1. W substituting for Ni at the Σ3 (111)[1-10] symmetric tilt grain boundary in CsCl-type NiAl, most stable site, one solute atom per 0.57 nm²: r2SCAN meta-GGA shortest W-Al distance from the solute 2.56 Å, shortest W-Ni distance from the solute 2.73 Å, Bader charge of the W solute -2.74 e, Hirshfeld magnetic moment of the W solute 0.00 μB, Voronoi volume of the W solute 12.7 Å³